First-principles data

an O vacancy with added S near the interface of amorphous Al2O3 on amorphous InGaZnO4, 0.7 Å into the amorphous InGaZnO4 from interface 2 by TASK (remark: one site in one model; the glass itself may hold the carrier; includes a wider rearrangement of the stack; an unsure charge correction; the same calculation in HSE06 missed its lab check) -> (+4/0) charge transition level above the VBM of amorphous InGaZnO₄ 0.91 eV
O vacancy with added H near the amorphous SiO₂/amorphous InGaZnO₄ interface, 3.3 Å deep in a-InGaZnO₄, measured from interface 1 by DFT (r2SCAN) (remark: one site in one model; one charge is only metastable; the glass itself may hold the carrier; the passivant doesn't stay bonded at the defect; includes a wider rearrangement of the stack; its depth differs with its charge; the same calculation in HSE06 missed its lab check) -> (+3/+1) charge transition level above the VBM of amorphous InGaZnO₄ 1.84 eV